First-principles data

## Hg5S4Se (space group I4/mmm)
r2SCAN+rVV10 results
density of states within about 0.2 eV of the Fermi level: 0.406 states/eV per atom

## monoclinic Sr2Al2O5 (space group No. 12)
r2SCAN+D3(BJ)-ATM results
energy of formation: -3.19 eV per atom

## trigonal ordered Zr0.5Ti0.5SeTe (space group No. 156)
rVV10 results
energy of formation: -0.96 eV per atom

## InTe (space group Fm-3m), +2.4% biaxial strain in the (111) plane
r²SCAN results
lowest optical phonon at the zone centre (negative if imaginary): 71.72 cm⁻¹